Calculated properties

| Crystal | Symmetry | System | Functional | Result |
|---|---|---|---|---|
| Li2TlGaSe4 | I-4 | neutral Ga-on-Tl antisite, 64-atom cell | DFT (PBEsol) | calculated maximum bandgap in the neighbourhood of the Fermi energy 1.332 eV; calculated E$_{LUMO}$ − E$_{HOMO}$ 1.332 eV |
| Zr$_{2}$Ti$_{3}$NbN$_{6}$ | Pm | - | MVS | average DOS within approximately ±0.4 eV of the Fermi level 0.382 states/eV per atom |